DFT results

crystal & theory & remark & result \\
\hline
P6$_{3}$/mmc WSe$_{2}$ (0001) with a R-3m PtCoO$_{2}$ (0001) overlayer & r2SCAN+rVV10 & this method failed a lab check: work of separation & work of separation 2.12 J/m² \\
P6$_{3}$/mmc MoSe$_{2}$ (0001) with a R-3 MgPSe$_{3}$ (0001) overlayer & r2SCAN+rVV10 & - & work of separation 0.270 J/m²; shortest distance across 3.63 Å; interface dipole -0.0338 eV \\
P4$_{2}$/mnm TiO$_{2}$ (110) with a Fm-3m CaF$_{2}$ (111) overlayer & r2SCAN+rVV10 & - & work of separation 0.957 J/m²; shortest distance across 1.94 Å; interface dipole -0.566 eV \\
C2/m NbAs2(20-1) on Fm-3m MgO(100) & r2SCAN+rVV10 & this method failed a lab check: work of separation & work of separation 0.455 J/m² \\
Pnma Bi$_{2}$S$_{3}$ (100) with a Pnma MoO$_{3}$ (100) overlayer & r2SCAN+rVV10 & - & work of separation 0.214 J/m²; shortest distance across 2.85 Å; interface dipole 0.555 eV \\
Fm-3m NaF(100) on Pnnm FeSe2(001), fit 3 & r2SCAN+rVV10 & - & work of separation 0.307 J/m²; shortest distance across 2.04 Å; interface dipole -1.18 eV \\
Fm-3m MgS (100) with a P-3m1 MgBr$_{2}$ (0001) overlayer & r2SCAN+rVV10 & - & work of separation 0.210 J/m²; shortest distance across 3.58 Å; interface dipole -0.0931 eV \\
Pm-3m SrTiO$_{3}$ (110) with an I4/mmm WSi$_{2}$ (110) overlayer & r2SCAN+rVV10 & this method failed a lab check: work of separation & work of separation 1.38 J/m² \\
ZrO2-terminated BaZrO$_{3}$ (001) with a Ta (110) overlayer & r2SCAN+rVV10 & this method failed a lab check: a work of adhesion's change between two substrates & work of separation 1.84 J/m²; work of adhesion (at most twice the metal's surface energy) 1.84 J/m²; contact angle 111 degrees \\
I-4 ZnIn$_{2}$Se$_{4}$ (100) with a F-43m CdS (100) overlayer & r2SCAN+rVV10 & - & work of separation 1.61 J/m²; shortest distance across 2.40 Å; interface dipole 0.540 eV \\
P-6m2 MoP(10-11) on P-421m BaTe3(100) & r2SCAN+rVV10 & this method failed a lab check: work of separation & work of separation 1.70 J/m² \\
F-43m BeTe(110) on P4mm PbTiO3(100) & r2SCAN+rVV10 & - & work of separation 0.686 J/m²; shortest distance across 1.55 Å; interface dipole 0.878 eV \\
Fd-3m Si (110) with an I4$_{1}$/a CaZnF$_{4}$ (001) overlayer, fit 3 & r2SCAN+rVV10 & - & work of separation 1.04 J/m²; shortest distance across 1.67 Å; interface dipole 0.367 eV \\
TaN-terminated Ta$_{2}$N (−12−11) with a Ta (110) overlayer & r2SCAN+rVV10 & - & work of separation 4.50 J/m²; work of adhesion (at most twice the metal's surface energy) 4.50 J/m²; contact angle 55.0 degrees; spacing 2.26 Å \\
I4/mmm Ca$_{4}$P$_{2}$O (001) with a Fm-3m CoSi$_{2}$ (111) overlayer & r2SCAN+rVV10 & this method failed a lab check: work of separation & work of separation 1.22 J/m² \\
P42/mnm TiO2(110) on I-42d CdGeAs2(101) & r2SCAN+rVV10 & - & work of separation 0.449 J/m²; shortest distance across 2.33 Å; interface dipole 0.390 eV \\
Fm-3m Cu(100) on Pnma Ni2Si(100) & r2SCAN+rVV10 & - & work of separation 3.68 J/m²; shortest distance across 2.32 Å; contact potential 0.0427 eV \\
P21/c Ag2SiS3(001) on P21/c ZrO2(11-1) & r2SCAN+rVV10 & - & work of separation 0.441 J/m²; shortest distance across 2.28 Å; interface dipole 0.560 eV \\
Fm-3m CaO(100) on P2/c ScTaO4(11-1) & r2SCAN+rVV10 & - & work of separation 1.12 J/m²; shortest distance across 1.97 Å; interface dipole -2.42 eV \\
P2$_{1}$/c Ba$_{2}$TiO$_{4}$ (001) with a P6$_{3}$/mmc Li$_{3}$P (10-10) overlayer & r2SCAN+rVV10 & - & work of separation 1.06 J/m²; shortest distance across 1.90 Å; interface dipole 0.919 eV \\
P6/mmm ThIr$_{5}$ (10-10) with a Pm-3m Ba$_{3}$SnO (100) overlayer & r2SCAN+rVV10 & - & work of separation 2.37 J/m²; shortest distance across 2.95 Å; contact potential -3.00 eV \\
Fm-3m HfO$_{2}$ (111) with a Fm-3m HfN (100) overlayer & r2SCAN+rVV10 & this method failed a lab check: work of separation & work of separation 1.65 J/m² \\
P6$_{3}$/mmc MoSe$_{2}$ (0001) with a P-3m1 La$_{2}$O$_{3}$ (01-11) overlayer, fit 2 & r2SCAN+rVV10 & - & work of separation 0.388 J/m²; shortest distance across 2.85 Å; interface dipole -0.237 eV \\
C2/c CaGa$_{4}$O$_{7}$ (110) with a Fm-3m Au (111) overlayer & r2SCAN+rVV10 & this method failed a lab check: work of separation & work of separation 1.09 J/m² \\
I4$_{1}$/a CaWO$_{4}$ (001) with an I4/mmm In (001) overlayer & r2SCAN+rVV10 & this method failed a lab check: work of separation & work of separation 0.355 J/m² \\
Pnma ZrPtGe(100) on Fm-3m LiF(100) & r2SCAN+rVV10 & this method failed a lab check: work of separation & work of separation 0.729 J/m² \\
4H SiC (0001)A with a P6/mmm ScB$_{2}$ (0001) overlayer, fit 2 & r2SCAN+rVV10 & this method failed a lab check: work of separation & work of separation 4.71 J/m² \\
P-3m1 La$_{2}$O$_{3}$ (0001) with a Fm-3m Ir (110) overlayer & r2SCAN+rVV10 & this method failed a lab check: work of separation & work of separation 1.76 J/m² \\
I4/mmm Ca$_{4}$P$_{2}$O (001) with a R-3m NaScO$_{2}$ (10-14) overlayer & r2SCAN+rVV10 & - & work of separation 0.724 J/m²; shortest distance across 2.31 Å; interface dipole -0.927 eV \\
Fm-3m BaS (100) with a Fm-3m BaSe (100) overlayer & r2SCAN+rVV10 & - & work of separation 0.887 J/m²; shortest distance across 3.23 Å; interface dipole 0.408 eV \\
Fm-3m CdF$_{2}$ (111) with a Pm-3m TbMg (100) overlayer, fit 3 & r2SCAN+rVV10 & this method failed a lab check: work of separation & work of separation 3.10 J/m² \\
R-3c Al$_{2}$O$_{3}$ (11-23) with a P6$_{3}$/mmc Ru (10-11) overlayer, fit 2 & r2SCAN+rVV10 & this method failed a lab check: work of separation & work of separation 2.50 J/m² \\